Simulation summary

unmodified platinum (111), ordered monolayer of the phosphonic acid C8H19O3P (R-PO(OH)2 → RPO3H* + ½ H2, R = octyl), 3.75 molecules per nm², 1 per cell
functional: rev-vdW-DF2
remark: not checked against measurements
reaction energy per molecule (from the uncoated surface and the gas, negative if favourable): -1.44 eV
reaction energy per area (from the uncoated surface and the gas, negative if favourable): -5.4 eV/nm²
work function of the uncoated surface: 5.99 eV

unfunctionalized GaN(10-10), ordered monolayer of the phosphonic acid C18H39O3P (R-PO(OH)2 → RPO3H* + H*, R = octadecyl, H* on a surface anion), 4.06 molecules per nm², 2 per cell
functional: r2SCAN+rVV10 on rev-vdW-DF2 geometries
remark: not checked against measurements; protons moved, so the layer isn't quite the equation's product
reaction energy per molecule (from the uncoated surface and the gas, negative if favourable): -6.01 eV

bare TiO2(110) in the rutile structure, ordered monolayer of the thiol C11H22S (R-SH → RS* + H*, R = undec-10-enyl, H* on a surface anion), 3.49 molecules per nm², 2 per cell
functional: r2SCAN+rVV10 on rev-vdW-DF2 geometries
remark: not checked against measurements; sensitive to the slab's thickness; protons moved, so the layer isn't quite the equation's product
reaction energy per molecule (from the uncoated surface and the gas, negative if favourable): -1.78 eV